LiIrO2 (space group R-3m) was studied in DFT (r2SCAN), where its hole conductivity effective mass (directional harmonic mean) equals 2.391 m_0.
Within DFT (PBEsol), MgY2SiO6 (space group I4/m) (remark: doubtful) is found to have a hole conductivity effective mass (directional harmonic mean) of 2.088 m_0.
Within DFT (PBEsol), ordered AlSb0.25As0.75 (space group P-43m) is found to have a hole conductivity effective mass (directional harmonic mean) of 0.199 m_0, a shear modulus (VRH average) of 36.15 GPa, a Young's modulus (Voigt–Reuss–Hill average) of 91.81 GPa, a highest Gamma-point phonon wavenumber of the calculated cell of 381.7 cm⁻¹, a mixing energy relative to AlAs and AlSb in the F-43m structure of 26.80 meV/atom and a polycrystalline Poisson's ratio ν (Hill average) of 0.270.
Within hybrid DFT (HSE06), Li2GaScO4 (space group P2/m) (remark: doubtful) is found to have a hole conductivity effective mass (directional harmonic mean) of 1.475 m_0.
BaAsO3 (space group Fm-3m) was studied in hybrid DFT (HSE06) (remark: doubtful), where its hole conductivity effective mass (directional harmonic mean) equals 0.637 m_0.
Within hybrid DFT (HSE06), Ga2AlAsTe3 (space group Cm) (remark: doubtful) is found to have a hole conductivity effective mass (directional harmonic mean) of 0.349 m_0.
Within rMS-RPBEl, CsAu3Te2 (space group P-3m1) is found to have a hole conductivity effective mass (directional harmonic mean) of 1.397 m_0.
ordered In0.5Ga0.125Al0.375P (space group I-4m2) was studied in DFT (PBEsol), where its hole conductivity effective mass (directional harmonic mean) equals 0.225 m_0, its shear modulus (VRH average) equals 38.55 GPa, its Young's modulus (Voigt–Reuss–Hill average) equals 98.95 GPa, its stiffness matrix element C11 equals 136.0 GPa and its stiffness matrix element C12 equals 34.53 GPa.
ordered In0.25Al0.75P0.5Sb0.5 (space group C2) was studied in SG4, where its hole conductivity effective mass (directional harmonic mean) equals 0.239 m_0.
CaBeSi2As4 (space group I-4) was studied in TASK (remark: doubtful), where its hole conductivity effective mass (directional harmonic mean) equals 1.069 m_0.
Cs5CuSbAs (space group R3m) was studied in r²SCAN+D3(BJ)-ATM, where its hole conductivity effective mass (directional harmonic mean) equals 0.899 m_0, its highest Gamma-point phonon wavenumber of the calculated cell equals 261.6 cm⁻¹ and its mixing energy relative to Cs5CuSb2 and Cs5CuAs2 in the R-3m structure equals 0.185 meV/atom.
Within DFT (r2SCAN), HfHgSe2 (space group R-3m) is found to have a hole conductivity effective mass (directional harmonic mean) of 0.843 m_0.
Within TASK, CsRb2MgI5 (space group Immm) (remark: doubtful) is found to have a hole conductivity effective mass (directional harmonic mean) of 1.613 m_0.
Within BLYP+U, K2CaGeO4 (space group I-4) (remark: doubtful: it relaxed to a cell whose proportions differ from the given one's by over 8%) is found to have a hole conductivity effective mass (directional harmonic mean) of 4.475 m_0.
Within WC, TlBiF4 (space group R-3m) is found to have a hole conductivity effective mass (directional harmonic mean) of 3.778 m_0.
Within DFT (PBEsol), BaLa2S4 (space group Fd-3m) is found to have a hole conductivity effective mass (directional harmonic mean) of 0.982 m_0, a shear modulus (VRH average) of 8.38 GPa, a Young's modulus (Voigt–Reuss–Hill average) of 23.80 GPa, a stiffness matrix element C11 of 53.71 GPa, a stiffness matrix element C12 of 47.88 GPa and a stiffness matrix element C44 of 16.39 GPa.
ordered Cs0.5K1.5AgAs (space group Pm) was studied in DFT (r2SCAN) (remark: doubtful), where its hole conductivity effective mass (directional harmonic mean) equals 3.716 m_0.
Within TASK, ordered PbSe0.2Te0.8 (space group C2/m) (remark: doubtful) is found to have a hole conductivity effective mass (directional harmonic mean) of 0.161 m_0.
ordered La2Se1.5S1.5 (space group Pmc2_1) was studied in DFT (PBEsol), where its hole conductivity effective mass (directional harmonic mean) equals 0.623 m_0, its shear modulus (VRH average) equals 32.99 GPa, its Young's modulus (Voigt–Reuss–Hill average) equals 85.55 GPa, its highest Gamma-point phonon wavenumber of the calculated cell equals 274.0 cm⁻¹, its mixing energy relative to La2S3 and La2Se3 in the Pnma structure equals 12.51 meV/atom and its polycrystalline Poisson's ratio ν (Hill average) equals 0.297.
Rb2AsPS4 (space group P1) was studied in optPBE-vdW (remark: doubtful), where its hole conductivity effective mass (directional harmonic mean) equals 3.482 m_0.
Within WC, ordered Si1.75Ge1.25P4 (space group P1) (remark: doubtful) is found to have a hole conductivity effective mass (directional harmonic mean) of 1.670 m_0.
Within DFT (r2SCAN), BaCaCdTe3 (space group Cmcm) is found to have a hole conductivity effective mass (directional harmonic mean) of 0.453 m_0.
Within rSCAN, SnCdS2 (space group P-3m1) is found to have a hole conductivity effective mass (directional harmonic mean) of 0.506 m_0.
Within optB88-vdW, Hf2TiSeS5 (space group P1) is found to have a hole conductivity effective mass (directional harmonic mean) of 0.634 m_0.
Within BEEF-vdW, Rb2SBr4I2 (space group C2/m) (remark: doubtful) is found to have a hole conductivity effective mass (directional harmonic mean) of 1.075 m_0.
Within TASK, Sc2TeSeH2 (space group P-6m2) is found to have a hole conductivity effective mass (directional harmonic mean) of 0.174 m_0.
Al3GaO4 (space group C2) was studied in DFT (r2SCAN) (remark: doubtful), where its hole conductivity effective mass (directional harmonic mean) equals 1.154 m_0.
Within DFT (PBEsol), SrMg2As2 (space group I4/mmm) (remark: doubtful: the gap is so narrow that the bands may be inverted) is found to have a hole conductivity effective mass (directional harmonic mean) of 0.384 m_0.
Within WC, ordered Sn0.5Ge0.5S2 (space group P-42c) is found to have a hole conductivity effective mass (directional harmonic mean) of 7.299 m_0.
Li2TlAsCl6 (space group R-3) was studied in DFT (r2SCAN), where its hole conductivity effective mass (directional harmonic mean) equals 0.765 m_0.
Within DFT (r2SCAN), KNbTe2 (space group P63/mmc) is found to have a hole conductivity effective mass (directional harmonic mean) of 0.702 m_0.
Within HSE06+D3(BJ), Sb2N2TeSe (space group P-1) (remark: doubtful: the cell isn't fully relaxed) is found to have a hole conductivity effective mass (directional harmonic mean) of 0.253 m_0, a shear modulus (VRH average) of 5.73 GPa, a Young's modulus (Voigt–Reuss–Hill average) of 14.11 GPa, a highest Gamma-point phonon wavenumber of the calculated cell of 2461 cm⁻¹, a mixing energy relative to SbNTe and SbNSe in the P21/c structure of 2.476 meV/atom and a polycrystalline Poisson's ratio ν (Hill average) of 0.232.